compound  space group  system  method  remark  result
α-quartz GeO2  P3121  vacancy of O next to a vacancy of O, charge +1, spin 1/2, about C1 symmetry, nucleus: O with 2 Ge at 1.73 to 1.78 Å, 1.78 Å from the atom with the most spin, the higher in isotropic coupling's size of 2 such  HSE06  this charge is never the stable one  principal ¹⁷O hyperfine value (smallest in size) -61.6 MHz; principal ¹⁷O hyperfine value (middle in size) -63.8 MHz; principal ¹⁷O hyperfine value (largest in size) -87.6 MHz; core-polarization part of the isotropic ¹⁷O hyperfine coupling 4.04 MHz
reaction SiCl2(SH)(g) + e⁻ → SiCl2⁺(g) + SH(g) + 2e⁻  -  -  ωB97M-V//ωB97X-D3(BJ)  not checked against measurements  thermochemical threshold energy at 0 K 11.49 eV
α-quartz SiO2  P3221  O–C complex (O_{i}–C_{Si}), charge +1, spin 1/2, about C1 symmetry, nucleus: Si with 4 O at 1.61 to 1.62 Å, 3.75 Å from the atom with the most spin  DD-PBE0 on HSE06 geometries  -  net spin on the atom (in its Voronoi cell) 0.000 electrons
a Ge dangling bond (backed by two Ge and one O) with added F near the interface of Al2O3 on Ge(001)  -  0.2 Å into the Ge from interface 2, the lower (001) face of Ge against Al2O3  HISS  one site in one model; shallow levels aren't counted; a lower structure may be missing  stable charge across the gap of Ge 0.00 e
Mg-for-Ti substitution complexed with V_O at a tetragonal PbTiO3 180° DW (wall plane (100))  -  a and b held at SrTiO3 values, defect charge 0, coordinates (0.5, 0.5, 0.5) and (0.5, 0, 0.5) referred to the paraelectric parent cell, one complex in 65 Å² of wall, propagation under a planar-wall constraint  r²SCAN on r²SCAN+rVV10 geometries  not checked against measurements  barrier for the wall to step through the defect (easier direction) 0.120 eV; barrier for the wall to step through the defect (harder direction) 0.120 eV; highest overall climb for the wall to pass the defect (easier direction) 0.811 eV; highest overall climb for the wall to pass the defect (harder direction) 0.811 eV; barrier for the same area of wall without the defect 0.331 eV
gas-phase reaction In(OH)2 → In(OH) + OH  -  -  a collision-limit estimate on ωB97M(2)//PBE0-D3(BJ)  not checked against measurements  log10 of an upper bound on the high-pressure rate constant in s⁻¹ (200 °C) -2.3; log10 of an upper bound on the high-pressure rate constant in s⁻¹ (300 °C) 1.0; log10 of an upper bound on the high-pressure rate constant in s⁻¹ (400 °C) 3.3
a bilayer of α-In2Se3 (fourfold side down) on α-In2Se3 (fourfold side up) in AcBbA AbBcA stacking  -  at -4% biaxial strain, sites lettered from the bottom, anions in capitals  rev-vdW-DF2  not checked against measurements; a layer's own planes slip at some shifts, so it may keep its form only by symmetry; sensitive to the choice of valence shells  energy relative to AcBbA BcCaB stacking 77.16 meV per unit cell; interlayer spacing between the facing atomic planes 3.778 Å
one iridium atom on free-standing monolayer 1H-WSe2 with one tungsten vacancy  -  at its adsorption site for approach from above, sheet supercell of 80 atoms  r²SCAN+rVV10  -  highest filled level relative to the vacuum (on the atom's side) -4.83 eV; lowest empty level relative to the vacuum (on the atom's side) -4.43 eV